Simulation summary

1. amorphous In-Ga-Zn oxide (In:Ga:Zn = 2:1:1), O vacancy (charge +1; the missing O was bonded to 3 In; nearest metals In at 1.8 Å, In at 2.1 Å, In at 2.3 Å, In at 3.1 Å and Ga at 3.3 Å): r²SCAN (remark: not checked against measurements; a learned potential made the glass; it may ionize in a larger cell; this form is never the stable one in HSE06) rms width of the whole ESR spectrum from In, Ga and H hyperfine coupling 333.8 mT, standard deviation of the complete electron paramagnetic resonance line shape from hyperfine coupling to all indium, gallium and hydrogen nuclei but the single largest contributor 82.6 mT, spin delocalization (participation ratio, fraction of the ~170-atom cell) 0.067
2. α-Al2O3 (R-3c), Fe on Al's site, net spin 2 μB at charge +1 and 3 μB at charge 0, in a metastable form at charge 0: HSE (remark: a lower electronic state was found) mass-weighted atomic displacement between the relaxed +1 and 0 charge states 1.35 amu^½ Å, maximum atomic displacement between charge states +1 and 0 0.18 angstrom
3. the reaction SiH2CH3* → CH3* + SiH2* on Si-terminated tetragonal MoSi2(112): optB88-vdW//rev-vdW-DF2 (remark: not checked against measurements) surface reaction energy ΔE, each adsorbate in its own cell -0.29 eV
4. SiMe4 adsorbed on Si(100)-(2×1), with one Cl on each dimer atom, coverage 0.85 per nm², intact: r2SCAN+rVV10 (remark: not checked against measurements) adsorption energy, defined as E(adsorbate/surface) − E(surface) − E(free adsorbate) -0.29 eV
5. cubic hafnium(III) nitride (Fm-3m, cubic), randomly distributed substitutional Si on Hf sites, 2.9 per 100 lattice sites, or 6% of the Hf sites: GGA-PBEsol ρ 13.6 g cm⁻³, volume change relative to the perfect crystal with the same number of lattice sites (uncertainty at least 0.5 percentage points) -1.2 %
6. cyclo[CH2CH2CHCHCH] adsorbed on Si-terminated C49-TiSi2(021) (axes a < c < b): RPBE//rev-vdW-DF2 (remark: the same calculation in rev-vdW-DF2 missed its lab check) formation energy relative to CH₄(g) and H₂(g) 5.94 eV
7. the reaction (MeCp)* → cyclo[C(CH2)CHCHCHCH]* + H* on Ir(211): r2SCAN+rVV10//rev-vdW-DF2 (remark: the same calculation in rev-vdW-DF2 missed its lab check) activation energy from the adsorbed reactant 0.67 eV
8. crystalline InGaZnO₄ (R3m) at a substitutional Si doping level of 3.1×10²¹/cm³ (Zn-site fraction 25%), crystal with Ga and Zn in separate layers, periodic array of neutral dopants, at the undoped r2SCAN lattice, no spin-orbit coupling: TASK on r2SCAN geometries (remark: not checked against measurements) Fermi velocity relative to that of the undoped band, corrected for supercell zone folding 0.91, spectral weight of the unfolded band at the Fermi surface 77 %, relative Si weight in the band's Fermi-surface states 1.6 %, projection of the pristine host band onto the atom the dopant replaces, at the Fermi surface 1.9 %